Computed values

Compound & Symmetry & Theory & E$_{form}$ [eV atom⁻¹] \\
\hline
cubic IrMg$_3$Sr & Pm$\bar{3}$m, cubic & r2SCAN & -0.25 \\
orthorhombic Ni$_4$Ti$_2$ScGe$_4$ & Immm, orthorhombic & r2SCAN & -0.67 \\
trigonal MnYCsBr$_6$ & P312, trigonal & r2SCAN+U+rVV10 & -1.82 \\
monoclinic Pd$_3$CaF$_9$ & Cc, monoclinic & r2SCAN & -1.99 \\
Ti5Ta4W2 & P-1 & r2SCAN & 0.04 \\
orthorhombic Ga$_2$MnSc$_3$ & Cmmm, orthorhombic & r2SCAN & -0.48 \\
monoclinic C$_{11}$H$_{11}$ClN$_4$O$_2$ & Cc, monoclinic & r2SCAN+rVV10 & -0.23 \\
monoclinic IrSe$_2$F & C2/m, monoclinic & r2SCAN & -0.80 \\
Sc3Mg2Zr3 & Immm & r2SCAN & 0.01 \\
monoclinic Pd$_3$Se$_2$ & C2/c, monoclinic & r2SCAN & -0.24 \\
Sr2Au6Si3 & P-62m & r2SCAN & -0.52 \\
hexagonal ZnPdGd & P$\bar{6}$2m, hexagonal & r2SCAN & -0.71 \\